{"compound": "amorphous indium gallium zinc oxide with an atomic ratio of In:Ga:Zn = 1:3:2", "system": "O atom (neighbours Ga at 1.84 Å (which has 4 O), Ga at 1.93 Å (5 O), Zn at 2.04 Å (5 O)), defect-free quenched configuration #1, spectral broadening 1 eV, measured ZnO peak used as the energy calibration standard", "method": "r²SCAN with a full core hole", "remark": "not checked against measurements; a learned potential made the glass", "O K-edge absorption cross section at the 1st of 5 peaks [Mb]": 0.90, "cross section at the 2nd of 5 maxima in the O K-edge NEXAFS [Mb]": 0.87, "O K-edge XAS peak height (absolute cross section, 3rd of 5 peaks) [Mb]": 0.76, "peak absorption cross section σ_peak at the oxygen K edge (4th peak out of 5) [Mb]": 0.72, "peak absorption cross section σ_peak at the oxygen K edge (5th peak out of 5) [Mb]": 0.51}
{"compound": "amorphous indium gallium zinc oxide with an atomic ratio of In:Ga:Zn = 4:1:1", "system": "O atom (neighbours Zn at 1.97 Å (which has 4 O), In at 2.17 Å (5 O), In at 2.25 Å (6 O), In at 2.33 Å (6 O)), defect-free quenched configuration #1, spectral broadening 1 eV, measured ZnO peak used as the energy calibration standard", "method": "LAK with a full core hole on r²SCAN geometries", "remark": "not checked against measurements; a learned potential made the glass", "O K-edge absorption cross section at the 1st of 4 peaks [Mb]": 1.01, "cross section at the 2nd of 4 maxima in the O K-edge NEXAFS [Mb]": 0.85, "O K-edge XAS peak height (absolute cross section, 3rd of 4 peaks) [Mb]": 0.51, "peak absorption cross section σ_peak at the oxygen K edge (4th peak out of 4) [Mb]": 0.38}